With G0W0@ωB97X-D3(BJ)//ωB97X-D3(BJ), we obtain for gaseous Al(iBu)Cl2 (name: dichloro(isobutyl)aluminium) (remark: not checked against measurements) a BE of occupied level 8 (levels counted from the highest, degeneracies grouped) of 13.2 eV, a BE of occupied level 9 (levels counted from the highest, degeneracies grouped) of 14.1 eV, a BE of occupied level 10 (levels counted from the highest, degeneracies grouped) of 14.5 eV, a BE of occupied level 11 (levels counted from the highest, degeneracies grouped) of 15.2 eV, a BE of occupied level 12 (levels counted from the highest, degeneracies grouped) of 15.7 eV and a BE of occupied level 13 (levels counted from the highest, degeneracies grouped) of 16.3 eV.
With G0W0@ωB97X-D3(BJ)//ωB97X-D3(BJ), we obtain for gaseous GaH2Cl (name: chlorodihydridogallium) (remark: not checked against measurements) a BE of occupied level 8 (levels counted from the highest, degeneracies grouped) of 27.4 eV.
With G0W0@ωB97X-D3(BJ)//ωB97X-D3(BJ), we obtain for gaseous TeH(tBu) (name: (tert-butyl)hydridotellurium) (remark: not checked against measurements) a BE of occupied level 8 (levels counted from the highest, degeneracies grouped) of 15.6 eV, a BE of occupied level 9 (levels counted from the highest, degeneracies grouped) of 17.8 eV, a BE of occupied level 10 (levels counted from the highest, degeneracies grouped) of 19.9 eV, a BE of occupied level 11 (levels counted from the highest, degeneracies grouped) of 22.6 eV and a BE of occupied level 12 (levels counted from the highest, degeneracies grouped) of 25.7 eV.
With G0W0@ωB97X-D3(BJ)//ωB97X-D3(BJ), we obtain for gaseous GaH2(NH2) (name: amidodihydridogallium) (remark: not checked against measurements) a BE of occupied level 8 (levels counted from the highest, degeneracies grouped) of 26.9 eV.
Calculations on gaseous Si(O)HBr (name: bromohydridooxosilicon) with G0W0@ωB97X-D3(BJ)//ωB97X-D3(BJ) (remark: not checked against measurements) yield a BE of occupied level 8 (levels counted from the highest, degeneracies grouped) of 25.4 eV and a BE of occupied level 9 (levels counted from the highest, degeneracies grouped) of 29.0 eV.
With G0W0@ωB97X-D3(BJ)//ωB97X-D3(BJ), we obtain for gaseous AlBr3(PMe3) (name: tribromo(trimethylphosphine)aluminium) (remark: not checked against measurements) a BE of occupied level 8 (levels counted from the highest, degeneracies grouped) of 15.4 eV, a BE of occupied level 9 (levels counted from the highest, degeneracies grouped) of 16.0 eV, a BE of occupied level 10 (levels counted from the highest, degeneracies grouped) of 16.5 eV, a BE of occupied level 11 (levels counted from the highest, degeneracies grouped) of 19.1 eV, a BE of occupied level 12 (levels counted from the highest, degeneracies grouped) of 23.2 eV and a BE of occupied level 13 (levels counted from the highest, degeneracies grouped) of 23.6 eV.
With G0W0@ωB97X-D3(BJ)//ωB97X-D3(BJ), we obtain for gaseous GeCl3Br (name: bromotrichlorogermane) (remark: not checked against measurements) a BE of occupied level 8 (levels counted from the highest, degeneracies grouped) of 25.0 eV, a BE of occupied level 9 (levels counted from the highest, degeneracies grouped) of 25.6 eV and a BE of occupied level 10 (levels counted from the highest, degeneracies grouped) of 26.9 eV.
Calculations on gaseous InF2(NH2) (name: amidodifluoroindium) with G0W0@ωB97X-D3(BJ)//ωB97X-D3(BJ) (remark: not checked against measurements) yield a BE of occupied level 8 (levels counted from the highest, degeneracies grouped) of 25.4 eV, a BE of occupied level 9 (levels counted from the highest, degeneracies grouped) of 26.0 eV, a BE of occupied level 10 (levels counted from the highest, degeneracies grouped) of 27.6 eV and a BE of occupied level 11 (levels counted from the highest, degeneracies grouped) of 35.0 eV.
With G0W0@ωB97X-D3(BJ)//ωB97X-D3(BJ), we obtain for gaseous AlMe2(SH) (name: dimethyl(sulfanyl)aluminium) (remark: not checked against measurements) a BE of occupied level 8 (levels counted from the highest, degeneracies grouped) of 22.1 eV and a BE of occupied level 9 (levels counted from the highest, degeneracies grouped) of 22.1 eV.
With G0W0@ωB97X-D3(BJ)//ωB97X-D3(BJ), we obtain for gaseous SbH2Ph (name: dihydrido(phenyl)antimony) (remark: not checked against measurements) a BE of occupied level 8 (levels counted from the highest, degeneracies grouped) of 14.6 eV, a BE of occupied level 9 (levels counted from the highest, degeneracies grouped) of 15.3 eV, a BE of occupied level 10 (levels counted from the highest, degeneracies grouped) of 16.9 eV, a BE of occupied level 11 (levels counted from the highest, degeneracies grouped) of 18.2 eV, a BE of occupied level 12 (levels counted from the highest, degeneracies grouped) of 19.6 eV and a BE of occupied level 13 (levels counted from the highest, degeneracies grouped) of 19.7 eV.
Calculations on gaseous ZnMe(dmp) (name: (3-dimethylaminopropyl)(methyl)zinc) with G0W0@ωB97X-D3(BJ)//ωB97X-D3(BJ) (remark: not checked against measurements) yield a BE of occupied level 8 (levels counted from the highest, degeneracies grouped) of 13.7 eV, a BE of occupied level 9 (levels counted from the highest, degeneracies grouped) of 14.4 eV, a BE of occupied level 10 (levels counted from the highest, degeneracies grouped) of 14.4 eV, a BE of occupied level 11 (levels counted from the highest, degeneracies grouped) of 14.7 eV, a BE of occupied level 12 (levels counted from the highest, degeneracies grouped) of 15.4 eV and a BE of occupied level 13 (levels counted from the highest, degeneracies grouped) of 15.4 eV.
Calculations on gaseous PH2(OMe) (name: methoxyphosphine) with G0W0@ωB97X-D3(BJ)//ωB97X-D3(BJ) (remark: not checked against measurements) yield a BE of occupied level 8 (levels counted from the highest, degeneracies grouped) of 20.3 eV, a BE of occupied level 9 (levels counted from the highest, degeneracies grouped) of 23.3 eV and a BE of occupied level 10 (levels counted from the highest, degeneracies grouped) of 32.0 eV.
With G0W0@ωB97X-D3(BJ)//ωB97X-D3(BJ), we obtain for gaseous SbH2(NiPr2) (name: (diisopropylamido)dihydridoantimony) (remark: not checked against measurements) a BE of occupied level 8 (levels counted from the highest, degeneracies grouped) of 13.1 eV, a BE of occupied level 9 (levels counted from the highest, degeneracies grouped) of 13.6 eV, a BE of occupied level 10 (levels counted from the highest, degeneracies grouped) of 14.1 eV, a BE of occupied level 11 (levels counted from the highest, degeneracies grouped) of 14.4 eV, a BE of occupied level 12 (levels counted from the highest, degeneracies grouped) of 14.9 eV and a BE of occupied level 13 (levels counted from the highest, degeneracies grouped) of 15.4 eV.